Simulation summary

Within r2SCAN, Re$_{7}$B$_{3}$ (space group P6$_{3}$mc) is found to have a ħω_p of 3.08 eV, a root mean square (RMS) electron velocity on the Fermi surface of 3.07 ×10⁵ m/s, a ρλ of 16.3 ×10⁻¹⁶ Ω m², a minimum unscreened plasma frequency of 3.06 eV, a maximum plasma frequency of 3.13 eV and a ρ$_{0λ}$ along the best axis of 15.6 ×10⁻¹⁶ Ω m². Within r2SCAN+rVV10, BaLaRh (space group R$\bar{3}$m) is found to have a resistivity–mean free path product along the worst axis of 46.0 ×10⁻¹⁶ Ω m². Within r2SCAN, Sr$_{2}$Pd$_{3}$O$_{8}$ (space group R$\bar{3}$m) is found to have a number of 4d electrons per palladium atom in filled states of 7.9, a mean energy of the filled palladium 4d states measured from the valence band edge of -4.01 eV, a number of 2p electrons per oxygen atom in filled states of 4.9 and a mean energy of the filled oxygen 2p states measured from the valence band edge of -3.08 eV. Y$_{3}$MnO$_{6}$ (space group Cmc2$_{1}$) was studied in r2SCAN+U, where its electron mass parallel to the c-axis equals 14 m_0. Within r2SCAN, La$_{4}$PtS$_{7}$ (space group C2/m) is found to have a volume of 25.0 A^3/atom. MoCrSi4 (space group P4/mmm) was studied in r2SCAN, where its ħω_p equals 1.85 eV, its root mean square (RMS) electron velocity on the Fermi surface equals 5.26 ×10⁵ m/s, its ρλ equals 77.4 ×10⁻¹⁶ Ω m², its minimum unscreened plasma frequency equals 1.66 eV, its maximum plasma frequency equals 2.19 eV and its ρ$_{0λ}$ along the best axis equals 54.0 ×10⁻¹⁶ Ω m². Within r2SCAN+U, Li$_{4}$CuMn$_{3}$(PO$_{4}$)$_{4}$ (space group Pm) is found to have a spin splitting between the valence band edges of 0.49 eV and a CBM offset between the two spin channels of 3.44 eV. Sr6BiO8 (space group Fm-3m) was studied in r2SCAN, where its minimum bismuth–oxygen bond distance d$_{min}$ equals 2.27 Å and its minimum strontium–oxygen bond distance d$_{min}$ equals 2.56 Å. CsRbOsO$_{4}$ (space group I$\bar{4}$) was studied in r2SCAN+rVV10, where its formation energy relative to the convex hull equals 97 meV atom⁻¹, its cohesive energy equals 4.57 eV per atom, its density equals 4.33 g/cm^3 and its formation energy per atom including spin-orbit coupling equals -1.487 eV per atom. Within r2SCAN, RbEu(SO$_{4}$)$_{2}$ (space group C2/c) is found to have an elastic constant C$_{46}$ of -7.0 GPa. Within r2SCAN, Ti$_{2}$WCo (space group P4/mmm) is found to have an average interband ε₂ between 800 and 2500 nm of 45. AgPS2 (space group R-3) was studied in r2SCAN with spin–orbit coupling, where its spin splitting of the valence band equals 0.00 meV, its spin-splitting parameter α of the valence band equals 0.00 eV Å, its conduction-band spin splitting equals 0.00 meV and its conduction band spin splitting parameter α$_{c}$ equals 0.00 eV Å. Within r2SCAN, YSc2Pt2In3 (space group Amm2) is found to have a calculated band gap including spin-orbit coupling of 0.00 eV. CsKUSe4 (space group Cmcm) was studied in r2SCAN+rVV10, where its mean energy of the filled uranium 5f states measured from the valence band edge equals -1.40 eV, its number of 4p electrons per selenium atom in filled states equals 4.5 and its mean energy of the filled selenium 4p states measured from the valence band edge equals -1.87 eV. Ca$_{2}$Ir$_{2}$Zn$_{3}$Ga (space group Cm) was studied in r2SCAN, where its ħω_p equals 3.68 eV, its root mean square (RMS) electron velocity on the Fermi surface equals 5.39 ×10⁵ m/s, its ρλ equals 21.7 ×10⁻¹⁶ Ω m², its minimum unscreened plasma frequency equals 2.30 eV, its maximum plasma frequency equals 4.29 eV and its ρ$_{0λ}$ along the best axis equals 17.1 ×10⁻¹⁶ Ω m². Within r2SCAN+rVV10, Bi$_{3}$PSe$_{3}$ (space group P2$_{1}$/m) is found to have a number of 6s electrons per bismuth atom in filled states of 1.9, a mean energy of the filled bismuth 6s states measured from the valence band edge of -10.38 eV, a number of 6p electrons per bismuth atom in filled states of 2.4, a number of 3p electrons per phosphorus atom in filled states of 3.8, a mean energy of the filled phosphorus 3p states measured from the valence band edge of -2.37 eV and a number of 4p electrons per selenium atom in filled states of 4.5. Ag5Cr2F12 (space group C2/m) was studied in r2SCAN+U, where its m$_{e}$* equals 7.00 m_0. Within r2SCAN, Ag2PbGeS4 (space group Ama2) is found to have a density of 5.68 g/cm^3. TlCuMnSe2 (space group I-4m2) was studied in r2SCAN, where its separation of the two highest valence bands in the VBM spin channel equals 0.09 eV. MnIrPdAl (space group I$\bar{4}$m2) was studied in r2SCAN, where its normalized volume derivative of the magnetic moment, (V/M)(dM/dV) equals 0.44 and its bulk modulus of elasticity equals 195 GPa. CoRhPt$_{2}$ (space group P4/mmm) was studied in r2SCAN, where its E$_{f}$ equals -0.10 eV per atom. Within HSE06, NaSrP$_{3}$O$_{9}$ (space group P$\bar{1}$) is found to have a calculated direct band gap of 7.53 eV and a calculated band gap including spin-orbit coupling of 7.50 eV. DyFe5P3 (space group Pnma) was studied in r2SCAN, where its DOS(E$_{F}$) equals 0.46 per eV per atom. Within r2SCAN, ScPd$_{2}$Au (space group P4/mmm) is found to have an imaginary part of the interband dielectric function at 0.5 eV of 2.7, an imaginary part of the interband dielectric function at 0.75 eV of 8.0, an imaginary part of the interband dielectric function at 1 eV of 20, an imaginary part of the interband dielectric function at 1.25 eV of 28, an imaginary part of the interband dielectric function at 1.5 eV of 38 and an imaginary part of the interband dielectric function at 2 eV of 37.